According to PBEsol+DMFT, NbWB2 (Amm2) (remark: doubtful: differences from other cells or methods may come from unequal k-meshes, smearings or other settings) has a quasiparticle mass enhancement factor m*/m_b of 1.032.